Calculated properties

Ta-V compound TaV7 (I4/mmm, tetragonal), +4.5% shear strain between [001] and [100] | DFT-PBEsol | N(E) within ~0.2 eV of EF 1.710 states/eV per atom | σ_shear 1.098 GPa
In (Pa-3, cubic) | DFT-HSE06 | N(E) within ~0.2 eV of EF 0.438 states/eV per atom
NbPt2Se4Te2 (Cm, monoclinic), -0.5% uniaxial strain along [010] | EV93 | N(E) within ~0.2 eV of EF 0.465 states/eV per atom
Fe-Co-Sn compound Fe4CoSn2 (R-3m, rhombohedral), at 6 GPa | DFT-r2SCAN | N(E) within ~0.2 eV of EF 0.447 states/eV per atom | spin polarization ratio near the Fermi energy -32.99 % | largest local spin magnetic moment μ_spin 2.797 μ_B
Cr2PdB2 (chromium palladium boride) (Immm, orthorhombic) | vdW-DF-cx (remark: not the ground state; doubtful) | N(E) within ~0.2 eV of EF 0.660 states/eV per atom
Ta2GaSi (P63/mmc) | rSCAN | N(E) within ~0.2 eV of EF 0.538 states/eV per atom
Ru-Co compound Ru9Co (P-6m2, hexagonal) | BLYP | N(E) within ~0.2 eV of EF 0.883 states/eV per atom | spin polarization ratio near the Fermi energy -3.96 % | largest local spin magnetic moment μ_spin 1.129 μ_B
ZrNbSi2Bi2 (P4mm, tetragonal) | DFT-r2SCAN (remark: doubtful) | N(E) within ~0.2 eV of EF 0.304 states/eV per atom
HfPdMn (I4mm) | r2SCAN+rVV10 (remark: not the ground state) | N(E) within ~0.2 eV of EF 0.564 states/eV per atom | ⟨vF⟩ 4.559 10⁵ m/s | spin polarization ratio near the Fermi energy -35.61 % | largest local spin magnetic moment μ_spin 3.849 μ_B
Ti-Ta compound Ti5Ta (P-62m, hexagonal), -1.2% uniaxial strain along [0001] | r2SCAN+SOC | N(E) within ~0.2 eV of EF 1.330 states/eV per atom | energy relative to the unstrained structure 1.265 meV per atom | uniaxial stress (tension positive) -2.146 GPa
Ti-Mo-Al compound Ti3MoAl2 (P-3m1, trigonal), +0.75% uniaxial strain along [0001] | DFT-r2SCAN (remark: doubtful: the average over energy may be far from the value at the Fermi level itself, and can even change the other way) | N(E) within ~0.2 eV of EF 0.402 states/eV per atom
Cu-Ag-In compound Cu3AgIn5 (I-4m2, tetragonal), +3% shear strain between [001] and [100] | BEEF-vdW | N(E) within ~0.2 eV of EF 0.326 states/eV per atom
Fe-Pd compound Fe7Pd (I4/mmm, tetragonal) | DFT-HSE06 | N(E) within ~0.2 eV of EF 0.310 states/eV per atom | spin polarization ratio near the Fermi energy -28.48 % | largest local spin magnetic moment μ_spin 3.139 μ_B
Ti-Au-Al compound Ti2AuAl (I4/mmm, tetragonal), on the lattice of Hf2AuAl | LAK | N(E) within ~0.2 eV of EF 0.652 states/eV per atom | ⟨vF⟩ 4.474 10⁵ m/s | spin polarization ratio near the Fermi energy 20.71 % | largest local spin magnetic moment μ_spin 0.767 μ_B
TiPt2S2Se4 (P-3m1, trigonal), -2% biaxial strain in the (0001) plane | DFT (LDA) | N(E) within ~0.2 eV of EF 0.233 states/eV per atom
NbO (niobium oxide) (Pm-3m, cubic), +1.5% uniaxial strain along [111], other dimensions held | DFT-r2SCAN | N(E) within ~0.2 eV of EF 0.340 states/eV per atom | energy relative to the unstrained structure 3.340 meV per atom | uniaxial stress (tension positive) 6.073 GPa
Mg2Zr4CN (P-3m1, trigonal) | SCAN | N(E) within ~0.2 eV of EF 0.624 states/eV per atom
ordered Ti0.8Zr0.2Fe (P4/mmm, tetragonal), at 6 GPa | WC | N(E) within ~0.2 eV of EF 0.415 states/eV per atom
Ta3Ir4Al (P4/mmm) | WC | N(E) within ~0.2 eV of EF 0.605 states/eV per atom
RuNi2Ga (P4/mmm) | DFT-r2SCAN | N(E) within ~0.2 eV of EF 0.685 states/eV per atom | ⟨vF⟩ 3.432 10⁵ m/s | spin polarization ratio near the Fermi energy -26.34 % | largest local spin magnetic moment μ_spin 1.060 μ_B
Ru-Ir compound Ru5Ir (Cmmm, orthorhombic), on the lattice of Fe5Ir | DFT-r2SCAN | N(E) within ~0.2 eV of EF 1.300 states/eV per atom
CdPt5Pd2 (I4/mmm) | SOGGA11 | N(E) within ~0.2 eV of EF 1.214 states/eV per atom
TiVS4 (titanium vanadium sulfide) (P-3m1, trigonal) | DFT (LDA) | N(E) within ~0.2 eV of EF 0.585 states/eV per atom | largest local spin magnetic moment μ_spin 0.000 μ_B | spin polarization ratio near the Fermi energy 11.99 %
DyAgSe2 (dysprosium silver selenide) (R-3m, rhombohedral) | DFT-HSE06 (remark: doubtful: the run may have ended in a false, metastable or unconverged electronic or spin state) | N(E) within ~0.2 eV of EF 0.713 states/eV per atom | spin polarization ratio near the Fermi energy -95.27 %
SrPdCu4 (P-6m2), -0.75% biaxial strain in the (0001) plane | AM05 (remark: doubtful: the k-mesh, or the interpolation on it, may be too coarse) | N(E) within ~0.2 eV of EF 0.290 states/eV per atom
Y4AlSb5 (yttrium aluminum antimonide) (I4/m, tetragonal) | BEEF-vdW | N(E) within ~0.2 eV of EF 0.345 states/eV per atom
MgCo2BiO6 (magnesium cobalt bismuth oxide) (R3, rhombohedral), at 4 GPa | DFT-r2SCAN | N(E) within ~0.2 eV of EF 0.373 states/eV per atom
Ti-Fe-Au compound Ti4FeAu3 (P4/mmm, tetragonal), +0.75% biaxial strain in the (110) plane | DFT-r2SCAN | N(E) within ~0.2 eV of EF 1.053 states/eV per atom | energy relative to the unstrained structure 0.835 meV per atom | ⟨σ∥⟩ (tension positive) 1.382 GPa
Fe-Co-Li compound FeCo5Li2 (I4/mmm, tetragonal), on the lattice of FeCo5Zn2 | DFT-PBEsol | N(E) within ~0.2 eV of EF 1.075 states/eV per atom | spin polarization ratio near the Fermi energy -68.56 % | largest local spin magnetic moment μ_spin 2.466 μ_B | magnetocrystalline anisotropy energy (positive for an easy axis) -0.127 meV per atom | K_MCA (> 0 for an easy axis) -1.835 MJ/m³ | orbital part of the moment on the most strongly magnetic element 0.047 μ_B
V2C (vanadium carbide) (P-3m1, trigonal) | DFT-HSE06 | N(E) within ~0.2 eV of EF 0.317 states/eV per atom
TaAsSe (P4/nmm, tetragonal) | PBEsol+SOC | N(E) within ~0.2 eV of EF 0.735 states/eV per atom
Ga3AlN2As2 (Pm), -2% biaxial strain in the (001) plane | DFT-PBEsol | N(E) within ~0.2 eV of EF 0.070 states/eV per atom | energy relative to the unstrained structure 6.917 meV per atom | ⟨σ∥⟩ (tension positive) -3.299 GPa